## Bi2CrO6 in P42/mnm
HSE06 results
theoretical lowest direct bandgap: 0.30 eV

## MoCu2TlCl8 in P-1
r2SCAN+U+rVV10 results
theoretical lowest direct bandgap: 0.35 eV
theoretical E_gap with SO coupling: 0.34 eV

## SmOBr in P4/nmm
HSE06 results
remark: 4f levels left out
theoretical lowest direct bandgap: 5.59 eV

## C12H8N6O2S in C2/c
HSE06 results
theoretical lowest direct bandgap: 3.89 eV
theoretical E_gap with SO coupling: 3.87 eV